Computed values

formula & space group & system & theory & elastic Debye temperature [K] \\
\hline
orthorhombic ordered In$_{0.5}$Ga$_{0.5}$P$_{0.5}$As$_{0.5}$ & Pmm2 & 3 + 3 superlattice & GFN1-xTB (tight binding) & 260.8 \\
Ga2SbAs & P-4m2 & 3 + 3 superlattice & PET-OMAD-S (machine-learned potential) & 265.9 \\
Sc2TaNbO8 & P2 & 1 + 1 superlattice & MACE-MPA-0 (machine-learned potential) & 494.9 \\
In2PSb & P-4m2 & - & PET-MAD-S 1.6+D3(BJ) (machine-learned potential) & 228.2 \\
hexagonal SrEuTl$_{4}$ & P-6m2 & 1 + 1 superlattice & PET-OMat-S (machine-learned potential) & 132.5 \\